Computed values

We ran PBEsol ΔSCF on r2SCAN+rVV10 geometries on a surface Ru atom (bonded to 9 Ru, and to O of the adsorbate; level with the adsorbate-free surface's top heavy atom; one of 2 alike) beside the adsorbed product of the step OMe* → H2C=O* + H* (earlier: OMe is adsorbed alone) on bare Ru(0001) (coverage 0.99 per nm²) (remark: the product may have lower forms) and found that its Ru 3d5/2 core-electron binding energy (CEBE) from E_F on a scale anchored to one measured line is 279.83 eV and its Ru 3d5/2 chemical shift referenced to the substrate's own Ru 3d5/2 line is -0.16 eV.